Computed values

Crystal & Space group & Theory & Remark & Enthalpy of mixing ΔH$_{mix}$ from the Fm-3m end members CaO and CaSe [meV atom⁻¹] \\
\hline
Ca$_2$SeO & P4/mmm & WC & doubtful: it includes the strain energy of another functional's geometry & 416.4 \\